Task: estimate the HSE06@PBE result for the Ga$_{2}$PAs(11$\bar{2}$0) surface (space group P3m1, No. 156) (5.9 Å thick film).
Answer: theoretical electronic band gap 1.52 eV
As measured, bulk GaP0.5As0.5 (alloy, F-43m) has a band gap of 2.05 eV.

Q: What does HSE06@PBE give for the (100) surface of GaAl2N2As (space group P21) (10.3 Å film)?
A: The theoretical electronic band gap is 2.29 eV.

Task: estimate the RPBE result for a two-dimensional structure of 3R-niobium disulphide (space group R3m, No. 160) (5 ML).
Answer: theoretical electronic band gap 0.00 eV
Experimentally, bulk NbS2 (phase not stated) has a band gap of 0 eV (a metal, no gap).

Task: estimate the HSE06@PBE result for polar orthorhombic hafnia (space group Pca2$_{1}$, No. 29).
Answer: theoretical electronic band gap 6.29 eV
Experimentally, HfO2 (amorphous) has a band gap of 5.7 eV (electron energy loss spectroscopy).